Within HSE06+D3, monoclinic InPSe₂S₂ (space group C2) is found to have a computed band-gap energy of 2.68 eV.
Within evGW0, monoclinic CdSc₄Hf(AsO₄)₆ (space group Cm) is found to have a computed band-gap energy of 6.88 eV.
Within r2SCAN+rVV10, trigonal Cd₃Te₂S (space group P3m1) is found to have a computed band-gap energy of 0.54 eV.
Within an optimally tuned hybrid with spin-orbit coupling, 3R-CuAlO₂ is found to have a computed band-gap energy of 4.03 eV.
LuNiAs (space group F-43m) was studied in HSE, where its computed band-gap energy equals 0.69 eV.
As measured, Te (helical chains) has a band gap of 0.33 eV. Within r2SCAN+D4, rhombohedral Te (space group R3̄m) is found to have a computed band-gap energy of 0.00 eV.
Within HSE, tetragonal Gd₂BeB₂O₇ (space group P4̄2₁m) is found to have a computed band-gap energy of 6.88 eV.
Within HSE, cubic Zn₅SbO₇F (space group P2₁3) is found to have a computed band-gap energy of 3.37 eV.